DFT results

BEEF-vdW on rev-vdW-DF2 geometries predicts that an ordered monolayer of the sulfonic acid C12H26O3S (R-SO3H → RSO3* + H*, R = dodecyl, H* on a surface anion) on clean monoclinic HfO2(-111) (coverage 2.29 molecules nm⁻², 1 per surface cell) (remark: not checked against measurements) has a monolayer formation energy per molecule from the uncoated substrate and the vapor (negative values favorable) of -3.44 eV.
rev-vdW-DF2 gives an ordered monolayer of the carboxylic acid C13H10O2 (R-COOH → RCOO* + ½ H2, R = biphenyl-4-yl) on clean copper (111) surface (coverage 3.64 molecules nm⁻², 1 per surface cell) (remark: not checked against measurements) a monolayer formation energy per molecule from the uncoated substrate and the vapor (negative values favorable) of -1.18 eV, a ΔE_rxn per unit area (vs uncoated surface + gas, negative if exothermic) of -4.3 eV/nm² and a work function of the surface without the monolayer of 5.07 eV.
rev-vdW-DF2 predicts that an ordered monolayer of the phosphonic acid C2H7O3P (R-PO(OH)2 → RPO3H* + ½ H2, R = ethyl) on clean ruthenium (0001) surface (coverage 3.97 molecules nm⁻², 1 per surface cell) (remark: not checked against measurements) has a monolayer formation energy per molecule from the uncoated substrate and the vapor (negative values favorable) of -2.15 eV, a ΔE_rxn per unit area (vs uncoated surface + gas, negative if exothermic) of -8.5 eV/nm² and a work function of the surface without the monolayer of 5.36 eV.
rev-vdW-DF2 predicts that an ordered monolayer of the phosphonic acid C18H39O3P (R-PO(OH)2 → RPO3H* + ½ H2, R = octadecyl) on bare Mo(110) (4.09 molecules per nm², 2 per cell) (remark: not checked against measurements) has a monolayer formation energy per molecule from the uncoated substrate and the vapor (negative values favorable) of -4.18 eV, a ΔE_rxn per unit area (vs uncoated surface + gas, negative if exothermic) of -17.1 eV/nm² and a work function of the surface without the monolayer of 4.83 eV.
optB88-vdW on rev-vdW-DF2 geometries gives an ordered monolayer of the thiol C6HF5S (R-SH → RS* + H*, R = pentafluorophenyl, H* on a surface anion) on bare (0001) surface of α-Al2O3 (coverage 2.56 molecules nm⁻², 1 per surface cell) (remark: not checked against measurements) a monolayer formation energy per molecule from the uncoated substrate and the vapor (negative values favorable) of -2.27 eV.
r2SCAN+rVV10 on rev-vdW-DF2 geometries predicts that an ordered monolayer of the phosphonic acid C12H27O3P (R-PO(OH)2 → RPO3* + H2, R = dodecyl) on clean tantalum (110) surface (coverage 5.21 molecules nm⁻², 2 per surface cell) (remark: not checked against measurements) has a monolayer formation energy per molecule from the uncoated substrate and the vapor (negative values favorable) of -4.89 eV and a work function of the surface without the monolayer of 5.02 eV.
r2SCAN+rVV10 on rev-vdW-DF2 geometries predicts that an ordered monolayer of the thiol C11H25NS (R-SH → RS* + ½ H2, R = 11-aminoundecyl) on bare Au(111) (4.58 molecules per nm², 1 per cell) (remark: not checked against measurements; without the metal adatoms that real thiolates bind; without the herringbone reconstruction) has a monolayer formation energy per molecule from the uncoated substrate and the vapor (negative values favorable) of -1.62 eV.
BEEF-vdW on rev-vdW-DF2 geometries gives an ordered monolayer of the silanetriol C11H26O4Si (O-H* + R-Si(OH)3 → O-Si(OH)2R* + H2O, R = 11-hydroxyundecyl) on α-cristobalite SiO2(101) with 4.9 single silanols per nm² (2.45 molecules per nm², 1 per cell) (remark: not checked against measurements; the silanes aren't cross-linked) a monolayer formation energy per molecule from the uncoated substrate and the vapor (negative values favorable) of -1.45 eV.
BEEF-vdW on rev-vdW-DF2 geometries predicts that an ordered monolayer of the silanetriol C4H12O3Si (O-H* + R-Si(OH)3 → O-Si(OH)2R* + H2O, R = butyl) on β-Si3N4(0001) (6.0 OH/nm², 6.0 NH/nm²) (coverage 2 molecules nm⁻², 1 per surface cell) (remark: not checked against measurements; the silanes aren't cross-linked) has a monolayer formation energy per molecule from the uncoated substrate and the vapor (negative values favorable) of -0.83 eV.
rev-vdW-DF2 predicts that an ordered monolayer of the thiol C18H38S (R-SH → RS* + ½ H2, R = octadecyl) on bare TiN(100) (4.48 molecules per nm², 2 per cell) (remark: not checked against measurements) has a monolayer formation energy per molecule from the uncoated substrate and the vapor (negative values favorable) of -2.68 eV, a ΔE_rxn per unit area (vs uncoated surface + gas, negative if exothermic) of -12.0 eV/nm² and a work function of the surface without the monolayer of 3.19 eV.
r2SCAN+rVV10 on rev-vdW-DF2 geometries predicts that an ordered monolayer of the thiol C12H23F3S (R-SH → RS* + H*, R = 12,12,12-trifluorododecyl, H* on a surface anion) on adsorbate-free anatase TiO2(101) (coverage 3.45 molecules nm⁻², 2 per surface cell) (remark: not checked against measurements; protons moved, so the layer isn't quite the equation's product) has a monolayer formation energy per molecule from the uncoated substrate and the vapor (negative values favorable) of -1.77 eV.
BEEF-vdW on rev-vdW-DF2 geometries predicts that an ordered monolayer of the phosphonic acid C8H19O3P (R-PO(OH)2 → RPO3H* + ½ H2, R = octyl) on clean iridium (111) surface (coverage 5.24 molecules nm⁻², 1 per surface cell) (remark: not checked against measurements; a thicker slab probably binds a little more strongly) has a monolayer formation energy per molecule from the uncoated substrate and the vapor (negative values favorable) of -1.08 eV.
rev-vdW-DF2 gives an ordered monolayer of the sulfonic acid C10H5F17O3S (R-SO3H → RSO3* + H*, R = 1H,1H,2H,2H-perfluorodecyl, H* on a surface anion) on clean Cu2O(111) (coverage 1.61 molecules nm⁻², 1 per surface cell) (remark: not checked against measurements; a non-stoichiometric surface may be more stable; includes a rearrangement of the surface) a monolayer formation energy per molecule from the uncoated substrate and the vapor (negative values favorable) of -2.61 eV and a ΔE_rxn per unit area (vs uncoated surface + gas, negative if exothermic) of -4.2 eV/nm².
optB88-vdW on rev-vdW-DF2 geometries predicts that an ordered monolayer of the alcohol C4H10O (R-OH → RO* + ½ H2, R = butyl) on clean tungsten (110) surface (coverage 4.72 molecules nm⁻², 1 per surface cell) (remark: not checked against measurements) has a monolayer formation energy per molecule from the uncoated substrate and the vapor (negative values favorable) of -1.86 eV.
rev-vdW-DF2 predicts that an ordered monolayer of the phosphonic acid C11H25O4P (R-PO(OH)2 → RPO3H* + H*, R = 11-hydroxyundecyl, H* on a surface anion) on clean monoclinic WO3(001) (coverage 1.84 molecules nm⁻², 1 per surface cell) (remark: not checked against measurements; protons moved, so the layer isn't quite the equation's product) has a monolayer formation energy per molecule from the uncoated substrate and the vapor (negative values favorable) of -2.80 eV and a ΔE_rxn per unit area (vs uncoated surface + gas, negative if exothermic) of -5.2 eV/nm².
optB88-vdW on rev-vdW-DF2 geometries gives an ordered monolayer of the thiol C12H26S (R-SH → RS* + H*, R = dodecyl, H* on a surface anion) on clean GaN(10-10) (coverage 4.06 molecules nm⁻², 2 per surface cell) (remark: not checked against measurements) a monolayer formation energy per molecule from the uncoated substrate and the vapor (negative values favorable) of -4.14 eV.